Calculated properties

## GeBi2Se4, ultrathin sheet
rev-vdW-DF2 results
remark: doubtful
work function: 5.02 eV

## NbMoS4, ultrathin sheet, biaxially strained in plane by +4%
r2SCAN results
work function: 6.27 eV

## MoReS4, sheet
optB88-vdW results
work function: 4.73 eV

## MoTe2, ultrathin sheet, biaxially strained in plane by +0.8%
r2SCAN results
work function: 4.75 eV

## HfZrS2Te2, ultrathin sheet, in-plane uniaxial ε = +0.5%, ⊥ shortest lattice translation
r2SCAN results
remark: doubtful
work function: 5.06 eV

## NbS2, sheet, +2% uniaxial strain in its plane, at right angles to a shortest lattice vector, other dimensions held
r2SCAN results
work function: 5.42 eV

## Cd2SeTe, sheet
rMS-RPBEl results
work function: 4.69 eV

## Ge2S3Te, ultrathin sheet, biaxially strained in plane by +1.6%
HSE12s results
remark: doubtful
work function: 5.46 eV

## TaSSe, ultrathin sheet
r2SCAN results
remark: doubtful
work function: 5.87 eV

## TaTiS2Se2, sheet
LDA results
remark: doubtful
work function: 5.97 eV

## SnGeBi4Se8, ultrathin sheet
LDA results
remark: doubtful
work function: 5.77 eV

## NpTeO5, ultrathin sheet
SOGGA results
remark: doubtful
work function: 5.59 eV